Simulation summary

compound & symmetry & case & functional & result \\
\hline
Mo4Cr3WMn4Al4 & P-43m & - & DFT-PBEsol & density of states N(E) averaged over approximately E_F ± 0.4 eV 0.815 states/eV per atom; spin polarization around the Fermi energy -42.39 %; maximum site-projected spin moment 1.308 μB; E_mix (ref. MoCrMnAl and MoWMnAl, both F-43m) 8.502 meV per atom; Hill shear modulus 95.26 GPa; Young's modulus (Voigt–Reuss–Hill average) 249.7 GPa \\
AgCuNiSn & R-3m & (10-10) facet, slab thickness = 3.8 Å & hybrid DFT (HSE06) & theoretical E_gap 0.0 eV \\
CsAu2P & Cmcm & (110) surface, 8.7 Å film & DFT (r2SCAN) & theoretical minimum direct energy gap 1.095 eV \\
Ba2S & P4/nmm & Se substituting for S, 1 in 8 & BEEF-vdW & density of states N(E) averaged over approximately E_F ± 0.4 eV 0.824 states/eV per atom \\
Mo4CoGaSe8 & F-43m & - & DFT (r2SCAN) & enthalpy of formation -0.5 eV/atom \\
Zr2Sn & Pnma & Zr_{i}[0], periodic cell with 24 atoms & DFT (r2SCAN) & maximum host-atom displacement Δr_max 0.603 Å \\
Pb8S5Se3 & Pmm2 & Va_{Se}[0] (site 1 of 3), supercell size: 32 atoms, reference: pure elements & DFT (r2SCAN) & E_form 2.5 eV \\
Sr2NbSbO7 & Cm & - & DFT (r2SCAN) & enthalpy of formation -2.8 eV/atom \\